Calculated properties

Within r2SCAN meta-GGA, NaLi3Si4F20 [I41/a] is found to have a calculated E_g of 8.51 eV.
Li2VRhAs2 [P-4m2] was studied in r2SCAN meta-GGA, where its atomic volume equals 16.3 Å3/atom.
Within r2SCAN meta-GGA, AuEuGe [R32] is found to have a K_0 of 70 GPa.
Hg₃Ag₂Pd₇Te₄ [P2/m] was studied in r2SCAN+rVV10, where its density equals 11.13 g/cm^3, its formation energy ΔE_cp relative to the most competing phases equals 44 meV/atom, its cohesion energy equals 3.35 eV atom⁻¹ and its total density of states (TDOS) at E_F equals 0.42 per eV per atom.